Simulation summary

Within r2SCAN+rVV10, LaVSe₄ (P1̄) is found to have a density of states effective mass of holes of 2.2 mₑ, an effective DOS N_v (T = 300 K) of 7.9e+19 per cm³ and a ΔE(VB1–VB2) of 0.12 eV.
Within r2SCAN+rVV10, Tl₂Cd(TeO₃)₂ (C2/m) is found to have a density of states effective mass of holes of 2.8 mₑ, an effective DOS N_v (T = 300 K) of 1.2e+20 per cm³ and a ΔE(VB1–VB2) of 0.39 eV.
MnSbS2Cl (C2/m) was studied in DFT (r2SCAN), where its density of states effective mass of holes equals 2.2 mₑ, its effective DOS N_v (T = 300 K) equals 8.3e+19 per cm³ and its ΔE to next VB (same spin) equals 0.17 eV.
Within r2SCAN+rVV10, GaSnON (Pca2₁) is found to have a density of states effective mass of holes of 1.2 mₑ, an effective DOS N_v (T = 300 K) of 3.5e+19 per cm³ and a ΔE(VB1–VB2) of 0.57 eV.
MgIn₂Se₄ (P1̄) was studied in r2SCAN+rVV10, where its density of states effective mass of holes equals 5.5 mₑ, its effective DOS N_v (T = 300 K) equals 3.3e+20 per cm³ and its ΔE(VB1–VB2) equals 0.00 eV.
Within r2SCAN+rVV10, YSeI (Pmmn) is found to have a density of states effective mass of holes of 1.6 mₑ, an effective DOS N_v (T = 300 K) of 4.9e+19 per cm³ and a ΔE(VB1–VB2) of 0.01 eV.
Ti₂PS₁₀ (P2₁2₁2) was studied in r2SCAN+rVV10, where its density of states effective mass of holes equals 6.5 mₑ, its effective DOS N_v (T = 300 K) equals 4.2e+20 per cm³ and its ΔE(VB1–VB2) equals 0.00 eV.
Within r2SCAN+rVV10, SmYS₂Br₂ (Pmm2) is found to have a density of states effective mass of holes of 1.6 mₑ, an effective DOS N_v (T = 300 K) of 5.2e+19 per cm³ and a ΔE(VB1–VB2) of 0.07 eV.